First-principles data

| compound | system | functional | shortest tantalum-ruthenium distance [angstrom] | shortest tantalum-tantalum distance [angstrom] | net atomic charge of the Ta solute from Bader analysis [e] | increase in normal expansion over the pure, solute-free grain boundary [angstrom] |
|---|---|---|---|---|---|---|
| Ta impurity at the hcp Ru (10-12)[1-210] symmetric tilt GB | taking the place of ruthenium atoms, 5.84 solute atoms per square nanometre | DFT (r2SCAN) | 2.59 | 2.70 | 1.10 | 0.14 |